Simulation summary

Li2UF6 in P-31m, no. 162 by r²SCAN+U -> uranium site moment 1.68 μB
MnCoNi14 in Amm2, no. 38 by r2SCAN -> manganese site moment 3.45 μB, cobalt site moment 1.95 μB